Calculated properties

| Compound | System | Method | Remark | Result |
|---|---|---|---|---|
| polar orthorhombic (Pca21) ZrO2 with Ga on 6.25% of the cation sites and compensating vacancies on 1.56% of the O sites | (111) film at -1% biaxial strain, one quasi-random Zr30Ga2O63 cell, uniform polarization reversal with oxygen crossing the cation planes, through Pbcm | DFT (LDA) | not checked against measurements; the polar phase is strongly distorted | switching barrier Eb 115.6 meV per formula unit; end-point energy difference of the switching path (final minus initial) at fixed dopant arrangement 8.2 meV per formula unit; spontaneous polarization Ps (half the switched charge along c) 75.6 μC/cm² |
| polar orthorhombic (Pca21) HfO2 with Al on 6.25% of the cation sites and Nb on 6.25% of the cation sites | (001) film at -2% biaxial strain, one quasi-random Hf28Al2Nb2O64 cell, lowest unconstrained path found for polarization reversal in 32 formula units | DFT (LDA) | not checked against measurements; the path passes a structure below both polar states | switching barrier Eb 31.0 meV per formula unit |
| wurtzite AlN with Zn on 8.33% of the cation sites and Zr on 8.33% of the cation sites | (0001) film at 0% biaxial strain, one quasi-random Al40Zn4Zr4N48 cell, lowest unconstrained path found for polarization reversal in 48 formula units | HSE06 on r2SCAN+rVV10 geometries | not checked against measurements | switching barrier Eb 84.2 meV per formula unit |
| polar orthorhombic Hf0.75Zr0.25O2 (space group 29) with a cation-site Ti fraction of 6.25% | stress-free, one quasi-random Hf23Zr7Ti2O64 cell, lowest unconstrained path found for polarization reversal in 32 formula units | DFT (PBEsol) | not checked against measurements | switching barrier Eb 55.5 meV per formula unit |